{"formula": "GaAlN₂ (gallium aluminum nitride)", "sg": "R3m", "case": "(0001) biaxial strain, ε∥ = +3%, ε⊥ = 0", "xc": "DFT (PBE)", "softest optical mode frequency at q = 0 (negative if unstable) [cm⁻¹]": 180.4}
{"formula": "MgCd₂ZnTe₄ (magnesium cadmium zinc telluride)", "sg": "Cm", "xc": "DFT-LDA", "remark": "doubtful: it includes the strain energy of another functional's geometry", "formation energy per atom [eV per atom]": -0.44}
{"formula": "As4S3Te3", "case": "sheet", "xc": "DFT (r2SCAN)", "electron affinity [eV]": 4.65}
{"formula": "LiAsP3O10H", "sg": "C2", "xc": "DFT (PBEsol)", "hole eff. mass (directional harmonic avg.) [mₑ]": 1.240}
{"formula": "CoF₃ (cobalt fluoride)", "sg": "Pm3̄m", "xc": "DFT (PBEsol)", "remark": "doubtful: it includes the strain energy of another functional's geometry", "formation energy per atom [eV per atom]": -1.68, "experiment": "CoF3 (R-3c): formation enthalpy = -187 kcal/mol, or -2.03 eV/atom (single crystal, 298 K)"}
{"formula": "BiMn₂SbO₆", "sg": "Cm", "xc": "DFT (PBE)", "lattice constant a [Å]": 5.763, "cell length b [Å]": 5.628, "lattice constant c [Å]": 8.073, "density [g cm⁻³]": 6.812, "mean NN distance [Å]": 2.001, "∠(a, c) of the conventional cell [degrees]": 92.41}
{"formula": "Ge", "sg": "Ia-3", "xc": "SCAN", "electronic density of states near the Fermi level (within about 0.2 eV) [states/eV per atom]": 0.151}
{"formula": "AgCl", "sg": "F-43m", "case": "+2% uniaxial strain along [110]", "xc": "GLLB-SC", "computed band gap Eg [eV]": 3.11, "experiment": "unstrained AgCl (phase not stated): band gap = 3.2 eV (50 K)"}
{"formula": "Hf2NbTiSi4", "sg": "Pm", "xc": "rev-vdW-DF2", "remark": "doubtful: it includes the strain energy of another functional's geometry", "formation energy per atom [eV per atom]": -0.72}
{"formula": "HfSiC₂", "sg": "R3m", "xc": "PBE+SOC", "remark": "doubtful: it includes the strain energy of another functional's geometry", "formation energy per atom [eV per atom]": -0.06}
{"formula": "Li3Ag3Sn2", "sg": "R3m", "case": "-0.5% uniaxial strain along [1-100]", "xc": "DFT (r2SCAN)", "electronic density of states near the Fermi level (within about 0.2 eV) [states/eV per atom]": 0.244, "energy relative to the unstrained structure [meV atom⁻¹]": -0.251, "stress along the uniaxial loading direction (positive for tension) [GPa]": 0.142}
{"formula": "BaSrZr₂O₆ (barium strontium zirconium oxide)", "sg": "P4/mmm", "case": "P4/mmm chemical order, 67% hetero-pairs", "xc": "CHGNet 0.3.0+D3(BJ) (machine-learned potential)", "remark": "doubtful: the cells may differ in a second way, such as a distortion that only some of them made, so their differences needn't come from the stated change", "relative energy E_rel (reference: Imm2 ordering) [meV atom⁻¹]": 15.94}
{"formula": "intermetallic Li₂AuAgSn₂", "sg": "P6̄m2", "case": "+2% isotropic strain within the (0001) plane", "xc": "DFT (PBE)", "electronic density of states near the Fermi level (within about 0.2 eV) [states/eV per atom]": 0.264}
{"formula": "cubic perovskite CaHfO₃", "xc": "revTPSS", "atomic volume [Å³/atom]": 13.6}
{"formula": "HfZrCl₈ (hafnium zirconium chloride)", "sg": "P2", "xc": "SevenNet-0+D3(BJ) (machine-learned potential)", "atomic volume [Å³/atom]": 26.7}
{"formula": "Pb₃ZrTi₂O₉ (lead zirconium titanium oxide)", "sg": "Pm", "case": "+1.5% isotropic strain within the (001) plane", "xc": "DFT (PBEsol)", "lattice strain perpendicular to the (001) planes [%]": -1.159}